DFT results

Q: What does r2SCAN+U give for V2In2O7 (No. 227)?
A: The mass density is 6.18 g/cm3 and the decomposition energy (negative if stable) is 69 meV/atom.